At the ωB97M-V//ωB97X-D3(BJ) level, gaseous SeMePh (name: methyl(phenyl)selenium) (remark: not checked against measurements) shows a vertical ionization energy of 7.78 eV and an adiabatic ionization energy of 7.69 eV.